scalar-relativistic r2SCAN run on S–Rh pair (neutral atoms, isolated), lowest-energy electronic solution found finished: E(HOMO) at a distance of 2 Å = -4.98 eV
ωB97M-V//ωB97X-D3(BJ) run on homogeneous gas-phase protolytic reaction between SiH(CH3)3 and CH3OH producing Si(CH3)3(OCH3) and H2 (remark: this method missed its lab check on activation energies) finished: activation enthalpy at 298 K relative to the separated reactants on the singlet surface = 137.1 kJ mol⁻¹
RPBE run on Rh_5 cluster on the bare (0001) surface of θ-TaN with Ta as the outermost layer, best structure from the search, no reaction with the substrate (remark: the same calculation in r2SCAN+rVV10 missed its lab check; a larger cell may hold a lower, longer shape) finished: energy per atom to break the cluster up completely into isolated adatoms on the surface = -0.13 eV, E_(N−1) + E1 − EN (adsorbed clusters and isolated adatom) = -0.13 eV, formation energy per metal atom (reference: bulk metal) = -1.09 eV, average energy per atom needed to remove all atoms of the cluster from the surface to vacuum as free atoms = 6.07 eV, fragmentation energy into adsorbed clusters of 3 and 2 atoms = -0.09 eV
DFT-HSE06 run on hexagonal La2O3 in P-3m1, Co on La's site, in its lowest form at each charge (remark: the supercell may bias an open shell's anisotropy; not checked against measurements) finished: dE_f/dε_∥ ((001) biaxial strain, tension positive, charge state -2, EF = E_VBM) = -110 meV/%, rate of change of the formation energy with uniaxial-stress tensile strain along [100], q = -2, Fermi energy at the valence band edge, lowest value over orientations = -27 meV/%, strain coefficient of the formation energy (tension positive) for uniaxial loading along [100] with free lateral relaxation, most positive over orientations, charge -2, Fermi level at EV = -11 meV/%
PBEsol on HSE06 geometries run on sinoite (Si2N2O), vacancy–C complex (V_O–C_N), charge 0, spin 1/2, about C1 symmetry, nucleus: Si with 1 O at 1.63 Å, 2 N at 1.72 to 1.73 Å and 1 C at 1.81 Å, 1.81 Å from the atom with the most spin (remark: the isotropic part lacks core polarization) finished: isotropic hyperfine interaction with the ²⁹Si nucleus = 28.8 MHz, anisotropic HF interaction constant b for ²⁹Si (defined by A∥ = a + 2b) = -1.11 MHz
DFT-r2SCAN run on a-InZnO (In:Zn = 1:3), O atom (bonded to 3 In and 1 Zn; 2.95 Å from the defect) at an O vacancy holding two H (charge +2; as one H on metal and a hydroxyl; the missing O was bonded to 3 In and 1 Zn; nearest metals Zn at 2.1 Å, In at 2.1 Å, In at 2.2 Å, In at 2.7 Å and Zn at 2.8 Å) (remark: not checked against measurements; a learned potential made the glass; without the cell's charged background, about 0.2 eV higher per unit of positive charge; with the core hole its sign may differ) finished: O 1s BE shift (initial state only) vs. mean O BE of the defect-free film = 0.14 eV, initial-state O 1s core-level shift (CLS) from the same atom's binding energy in the pristine structure = 0.17 eV
r2SCAN ΔSCF on r2SCAN+rVV10 geometries run on bare Mo(110), surface Mo atom (bonded to 10 Mo, and to Si of the adsorbate; 0.1 Å above the adsorbate-free surface's top heavy atom) beside reacted SiMe3(NMe2) (split into C4H12NSi (on Mo) and CH3 (on Mo)), coverage 0.89 per nm² (remark: its lab check passed, but had no case like this; other products may be lower) finished: Mo 3d5/2 XPS peak position on a Fermi-referenced binding-energy scale calibrated with one measured line = 227.79 eV, ΔBE(Mo 3d5/2) vs. the substrate peak = -0.11 eV, ΔBE_initial(Mo 3d5/2) vs. substrate peak = 0.03 eV, final-state (screening) contribution to the Mo 3d5/2 binding energy shift from the substrate line = -0.14 eV
B3LYP-D4/C-PCM run on the second transition state in the aqueous cleavage of the Si-N bond of Si(NH2)3-NHBH2 (a cluster model of SiBN) by acid hydrolysis with H3O⁺, 3 further explicit waters, etchant at 1 mol/L, associative path; at this point: 3 H transfers finished: interatomic distance r(Si-N) for the bond to the departing group = 1.778 Å, magnitude of the unstable-mode frequency = 753 cm⁻¹
DFT-HSE06 run on 4H-SiC in P63mc, O on C's site next to a vacancy of Si, 4H polytype, charge +1, spin 3/2, on the hexagonal site of C and the quasi-cubic site of Si, about Cs symmetry, nucleus: O with 3 Si at 1.84 Å, part of the defect, 3.52 Å from the atom with the most spin (remark: a state with opposed spins is lower; not HSE06's ground state) finished: ¹⁷O principal hyperfine coupling constant (smallest in magnitude) = -0.22 MHz, ¹⁷O principal hyperfine coupling constant (middle by magnitude) = -0.34 MHz, ¹⁷O HFC principal value Aii (greatest in magnitude) = -2.38 MHz, core contribution to the ¹⁷O Fermi contact term = 0.60 MHz
DLPNO-CCSD(T)/CBS//B3LYP-D4 plus ωB97M-V/SMD solvation run on cleavage of the Si–O bond by aqueous OH⁻ in the Si(OH)3-OSi(OH)3 cluster model of SiO2, 1 further explicit water, etchant at 1 mol/L, associative path (remark: this method missed its lab check; with so few waters the separated reactants lie too high, so the etchant seems too reactive) finished: Gibbs free energy of the reactant complex relative to the separated reactants at 25 °C = -52.3 kJ mol⁻¹, ΔG‡(TS1) vs. separated reactants (Si–O formation, 25 °C) = 2.7 kJ mol⁻¹, ΔG(INT) vs. separated reactants (adduct, 25 °C) = -33.1 kJ mol⁻¹, Gibbs free energy of TS2 (Si–O bond cleavage) relative to the separated reactants at 25 °C = -12.5 kJ mol⁻¹, free energy of the product complex with respect to the isolated reactants at 25 °C = -40.1 kJ mol⁻¹
DFT-PBEsol run on cubic Rh in Fm-3m, close-packed step with a triangular microfacet (type B) between (111) terraces, Rh atom coordinated by 7 atoms within 3.20 Å, non-reconstructed (221) vicinal with single-height steps separating terraces of width 7.7 Å finished: outward relaxation perpendicular to the vicinal surface relative to the bulk-terminated position = -0.12 Å, average bond length change relative to bulk = -2.0 %, centre of gravity of the occupied d states referenced to the Fermi energy = -2.36 eV
LDA on r2SCAN+rVV10 geometries run on a shorted capacitor of wurtzite Al0.67Sc0.33N (0001) between W(110) electrodes, 6 cation planes thick, ordered alloy with zigzag chains of the rarer cation, bcc W strained to fit the film, abrupt single-domain model (remark: the same calculation in r2SCAN+rVV10 missed its lab check; the film is so thin that its interfaces distort its middle; includes any change in the interface's bonding) finished: ferroelectric modulation of the electron barrier height (polarisation away from minus towards the electrode) = -0.55 eV
r2SCAN with HSE06 band edges run on c-In2O3, Zn at an interstitial site (Zn_i), atoms exchanged with reservoirs of the pure elements (remark: a lower state may be missing; not checked against measurements) finished: formation energy ΔEf with the Fermi level at the center of the bandgap = -0.74 eV, ground-state defect charge for EF − EV = Eg/2 = 2 e
DFT-r2SCAN run on monoclinic HfO2 in P21/c, Sn on Hf's site next to interstitial H, charge -1, C1 symmetry, atom: the defect's H, with 3 Hf and 4 O as neighbours finished: single-atom spring constant k_max along the stiffest direction with all other atoms clamped = 7.62 eV/Å², on-site IFC (intermediate axis, other atoms fixed) = 6.73 eV/Å², self-force constant along the softest principal axis with the rest of the lattice frozen = 2.89 eV/Å², EZP(H) − EZP(D) in the harmonic approximation = 65 meV
optB88-vdW//PBE0-D3(BJ) run on gas-phase reaction TiF4 → TiF3 + F finished: molar enthalpy of reaction at 298 K = 600.7 kJ mol⁻¹
HSE06-D3(BJ)//r2SCAN+rVV10 run on NH2/NH-terminated amorphous Si3N4 (4.3 NH2/nm², 4.3 NH/nm²), tricarbonyl(2,3-dimethylbutadiene)ruthenium adsorbed on a full inhibitor layer of acetylacetone (enol) (bound by Hacac + NH2* → C5H7O2* + NH3; 3.4 per nm²), A = 1.16 nm² per cell (remark: not checked against measurements; one patch of a glass that a learned potential made; the slab has a lower form) finished: adsorption energy for molecular (undissociated) adsorption, negative if favorable = -0.61 eV
transition-state theory on rev-vdW-DF2//r2SCAN+rVV10 run on bare tungsten(110), tetrakis(tert-butoxo)hafnium adsorbed on a full inhibitor layer of ethanol (bound by EtOH → C2H5O* + ½ H2; 6.7 per nm²), 1.48 nm² periodic slab, gas held at 10 Pa (remark: not checked against measurements; with estimated vibrations) finished: base-10 logarithm of the equilibrium fractional coverage of the intact adsorbate at 250 °C, without reactions = -11.2
DFT-r2SCAN run on Σ19 (331)[1-10] symmetric tilt grain boundary in fcc Ag (remark: this method missed its lab check) finished: grain boundary energy = 0.492 J/m², excess volume per area, ΔV/A = 0.28 Å
r2SCAN ΔSCF on r2SCAN+rVV10 geometries run on hydroxylated alpha-phase Al2O3 (0001) with 15.3 × 10¹⁴ bridging OH groups per cm², O atom (in C2H6AlO3; bonded to C and O; accepting an H bond from O) of the adsorbed product of the step O-AlMe2* + O3 → O-AlMe(CH2-OOOH)* (earlier: AlMe3 monomer binds at O-H and loses Me as CH4), coverage 0.73 × 10¹⁴ cm⁻² (remark: its lab check passed, but had no case like this; the product may have lower forms) finished: ΔBE_initial(O 1s) vs. substrate peak = 3.20 eV
rev-vdW-DF2 run on the reaction BHCl2* → BCl2* + H* on Ir(111) (remark: the saddle is mainly another motion than the bond's breaking) finished: B-H bond length in the transition state (breaking bond) = 1.22 Å, magnitude of the imaginary frequency at the transition state in the rigid-slab approximation = 374 cm⁻¹, net adsorbate charge at the transition state from Bader analysis = -0.14 e, ZPE difference between transition state and initial state = -0.04 eV
PBEsol ΔSCF on r2SCAN+rVV10 geometries run on gaseous bis(pentamethylcyclopentadienyl)strontium (Sr(C5Me5)2), Sr atom (bonded to 10 C), isolated molecule (remark: its lab check passed, but lacked some of these elements) finished: core-level Sr 3d5/2 binding-energy shift (relative to Sr bonded to 10 C in gaseous SrCp2) = -0.96 eV
HSE06 ΔSCF on r2SCAN+rVV10 geometries run on hydroxylated monoclinic ZrO2(-111) surface (4.5 bridging OH/nm²), N atom (in C7H11HfN; bonded to 2 C and Hf, and to Zr of the surface) of the adsorbed product of the step O-H* + O-Hf(C5H5)(NMe2)2* → (O)2Hf(C5H5)(NMe2)* + HNMe2 (earlier: HfCp(NMe2)3 binds at O-H and loses NMe2 as HNMe2), coverage 0.75 × 10¹⁴ cm⁻² (remark: its lab check passed, but had no case like this; the product may have lower forms) finished: N 1s BE (vs. E_vac of the adsorbate-free surface, one-point calibration to experiment) = 402.92 eV
ωB97M-V//r2SCAN+rVV10 run on HfF4(100) with one added HfF4 unit, reaction Hf* + 4 F* + Al(CH3)3(g) → HfF3(CH3)(g) + AlF(CH3)2(g) at the added Hf atom (originally bonded to 6 F), 1.52 nm² cell (remark: r2SCAN+rVV10 missed its lab check on which materials etch) finished: overall reaction energy, normalised to the number of atoms removed = 2.25 eV
r2SCAN+rVV10 run on SiMe4 adsorbed on Si(100)-(2×1), with one F on each dimer atom, molecular adsorption, coverage 0.85 nm⁻² finished: surface deformation energy = 0.02 eV, deformation energy of the adsorbate = 0.01 eV, interaction energy of the deformed adsorbate and surface = -0.33 eV, nonlocal correlation contribution to the adsorption energy (dispersion) = -0.24 eV
rev-vdW-DF2//r2SCAN+rVV10 run on clean Ge(001)-2×1, reaction SiH3Cl(g) → SiH3* + Cl* (dissociative adsorption; the two halves go to facing atoms of two dimer rows) at whichever two nearby dimer atoms give the lowest path (bare Ge and bare Ge), 2.56 nm² cell (remark: not checked against measurements) finished: adsorption energy of the reactant before it reacts (negative values mean binding) = -0.40 eV, E(product) − E(separated reactants) = -0.93 eV, E_rxn at the most stable site found (product vs. separated reactants) = -1.20 eV
r2SCAN+rVV10 run on wurtzite Al0.83Sc0.17N with 2.08% Y on the cation sublattice, zero external stress, single Al39Sc8YN48 SQS cell, lowest-lying free (unconstrained) switching path found, 48-f.u. cell (remark: not checked against measurements) finished: polarisation switching barrier = 76.8 meV per formula unit
ωB97M-V/SMD//B3LYP-D4 with no outer waters run on [MoO3(C2H3O2)2(H2O)]2- in aqueous media, distorted octahedral, singlet, ligand bound by 2 carboxyl O; ligand, in any protonation state: acetate finished: intrinsic atomic orbital (IAO) charge of the Mo atom = 1.79 e, mean intrinsic atomic orbital charge per acetate ligand = -0.69 e, average oxo ligand charge (IAO) = -0.79 e, OH2 ligand group charge from intrinsic atomic orbital analysis = -0.05 e, q_IAO(most positive H) = 0.377 e
CCSD(T)//ωB97X-D3(BJ) run on NH2⁻ formation from BF2(NH2) by gas-phase DEA with loss of neutral BF2 (remark: not checked against measurements) finished: 0 K thermochemical threshold energy = 5.08 eV
DFT-PBEsol run on interstitial boron at the (111) twin boundary in NiSi (MnP structure type), 1.14 nm² per solute atom (remark: not checked against measurements) finished: segregation energy for the energetically preferred site, interstitial solute in bulk NiSi as reference (negative = stable segregation) = -1.73 eV
PBEsol ΔSCF on r2SCAN+rVV10 geometries run on clean (0001) surface of cobalt, S atom (in C2H5S; bonded to C, and to 3 Co of the surface) of reacted EtSH (split into C2H5S (on Co) and H (on Co)), coverage 1.19 × 10¹⁴ cm⁻² (remark: its lab check passed, but had no case like this; other products may be lower) finished: S 2p3/2 XPS peak position on a Fermi-referenced binding-energy scale calibrated with one measured line = 162.32 eV
scalar-relativistic r2SCAN run on Fe–Se pair (neutral atoms, isolated), lowest-energy state found, with respect to the isolated atoms (remark: not checked against measurements) finished: pair interaction energy at an interatomic distance of 0.25 Å = 9200.2 eV, pair interaction energy at an interatomic distance of 0.3 Å = 6025.2 eV, pair interaction energy at an interatomic distance of 0.35 Å = 4099.6 eV, pair interaction energy at an interatomic distance of 0.4 Å = 2771.9 eV, pair interaction energy at an interatomic distance of 0.45 Å = 1937.0 eV, pair interaction energy at an interatomic distance of 0.5 Å = 1400.9 eV
rev-vdW-DF2//r2SCAN+rVV10 run on clean TiN(100), reaction MoCl5 → MoCl4* + Cl* at a full inhibitor layer of ethanol (bound by EtOH → C2H5O* + ½ H2; 6.7 per nm²), less one molecule per cell,, A = 1.78 nm² per cell (remark: not checked against measurements; a product has no bond to the surface, and might desorb; its electronic state is in doubt) finished: energy of the adsorbed products relative to the separated reactants = -1.69 eV